Calculated properties

Compound; Space group; System; Functional; Result
orthorhombic LaTaSe4; Cmc2_1, orthorhombic; at 0.5 GPa; r²SCAN; "longest distance from Ta to its first shell of neighbours 2.805 Å; change in volume -1.151 %"
orthorhombic ordered Ta1.5Nb0.5O5; Amm2, orthorhombic; -1.6% biaxial strain in the (001) plane; GGA-PBEsol; "longest distance from Ta to its first shell of neighbours 1.977 Å; strain normal to the (001) plane 1.144 %"